Calculations on hexagonal LiZnSb (No. 186) with DFT-r2SCAN yield a ratio of bulk modulus to shear modulus of 1.63, a speed of longitudinal sound waves of 4.19 km/s, a transverse sound velocity of 2.44 km/s, a Debye-averaged speed of sound of 2.70 km/s, a Debye characteristic temperature of 295 K and a lower limit of lattice thermal conductivity of 0.68 W/m·K.

Calculations on Hf3TiC2Se2 (P3m1) with DFT-r2SCAN yield an absorption cross section per unit volume of a small sphere in water from 400 to 700 nm of 20 μm²/μm³ and an absorption cross section per unit volume of a small sphere in water from 700 to 1350 nm of 5.6 μm²/μm³.

With DFT-r2SCAN, we obtain for BaMnGa2Ge (No. 123) a Ba 5p electron count per atom (filled states) of 5.9, a Ba 5p-band center vs. E_F (occupied states) of -13.74 eV, a Mn 3d electron count per atom (filled states) of 5.9, a Mn 3d-band center vs. E_F (occupied states) of -2.66 eV, a Ga 4s electron count per atom (filled states) of 1.4 and a Ga 4s-band center vs. E_F (occupied states) of -6.23 eV.

Calculations on Tl2Cr2TeSe6 (No. 12) with r2SCAN+rVV10 shifted to the HSE06 gap yield a 589 nm index of refraction with vibration direction nearly normal to (001) of 3.85, a RI at 589 nm (vibration direction 4° from a) of 4.32 and an index of refraction for b-polarized light (589 nm) of 4.79.

With r2SCAN+rVV10, we obtain for C13H23N3O3 (No. 1) a bulk modulus of 13 GPa.

Calculations on KLiS (No. 194) with DFT-r2SCAN yield a first-neighbor distance r(Li–S) of 2.42 angstrom and a first-neighbor distance r(K–Li) of 3.30 angstrom.

With DFT-r2SCAN, we obtain for Mg2Cu3Ge (No. 166) an E_form of -0.18 eV per atom.

With DFT-r2SCAN, we obtain for Nb12VAl3 (No. 47) a magnetisation μ_0M of 0.035 T and a spin polarisation P(E_F) of -9 %.

Calculations on ZrAuZn2 (No. 63) with DFT-r2SCAN yield a Bader volume averaged over Zr sites of 15.3 Å³, a Bader volume averaged over Au sites of 23.4 Å³ and a Bader volume averaged over Zn sites of 14.6 Å³.

With DFT-HSE06, we obtain for Cu2VO5 (No. 58) a calculated minimum direct energy gap of 1.63 eV.

With r2SCAN+U, we obtain for SrCuTeO5 (No. 15) a Néel point of 9.6 K, a mean-field estimate of the ordering temperature of 14 K, a θ_CW of -15 K, a bandwidth of spin-wave excitations of 9.4 meV, a highest magnon speed of 5.4 km/s and a spin-wave velocity along the slowest direction of 1.5 km/s.

With r2SCAN+rVV10, we obtain for B1 PbTe a VB1–VB2 splitting of 0.87 eV.